DFT results

compound; symmetry; functional; colour parameter L*; CIELAB a* (+ red, − green); CIELAB b* (+ yellow, − blue); CIELAB chroma C*
Ca3AuGa3; C2/m; r2SCAN; 79; -1; 6; 6
Y3Ni4Zn2; C2/m; r2SCAN; 80; 0.00; 1; 1
Pt6GaSn; I-42m; r2SCAN; 84; -2; 1; 3
KLi6ZrO6; R-3m; r2SCAN; 23; -10; -2; 10
Pt3CuAu2; P-3m1; r2SCAN; 85; 0.00; 5; 5
AuBi2Te; R-3m; r2SCAN+rVV10; 93; 1; 1; 2
Y2Pd6Sb3; P-62m; r2SCAN; 79; -1; 6; 6
ZrNiCuAl; F-43m; r2SCAN; 70; 6; -4; 7
V5Cr4Ru; P4/mmm; r2SCAN; 81; 0.00; -2; 2
YScMg; I4mm; r2SCAN; 82; -4; 2; 5
HfNiIrIn; F-43m; r2SCAN; 69; 7; -6; 9
Mg5Au; Cmcm; r2SCAN; 94; 0.00; 1; 1
Fe5Si; Cmmm; r2SCAN; 80; 1; 7; 7
Ca2IrGe3; Fmmm; r2SCAN; 70; 8; 0.00; 8
La8RuPd2C; P2/m; r2SCAN; 76; 0.00; -1; 1
Ba4AgP; P4/mmm; r2SCAN; 56; -1; -18; 18